First-principles data

r2SCAN+rVV10 gives the ligand transfer F* + GeCl4 → Cl* + GeFCl3, which hands Cl to a top Al atom (originally bonded to 5 F) on α-AlF3(01-12) at its fivefold site (1.92 nm² cell) (remark: not checked against measurements; the ligand ends on another atom) a reaction energy from the deepest bound state found to the separated products of 1.48 eV. RPBE//r2SCAN+rVV10 predicts that the reaction CH3* + H* → CH2* + H2(g) (elimination from an adsorbed fragment; the group's H leaves with the other site's H) at two neighbouring atoms of a step's edge (C-CH3 and C-H) on 4H-SiC(0001) with single-bilayer steps and hydrogen passivation everywhere but the reaction site (2.62 nm² supercell) (remark: not checked against measurements) has an overall reaction energy, products separated of 3.51 eV, an energy change of reaction up to the adsorbed products of 3.52 eV and a ΔE_des of the gaseous product of -0.01 eV.